Calculated properties

[HSEsol] GaNaTeSe in No. 24: calculated least direct gap = 2.54 eV, calculated band gap with spin-orbit coupling = 2.41 eV, density = 4.29 g/cm³, energy above competing phases = 18 meV/atom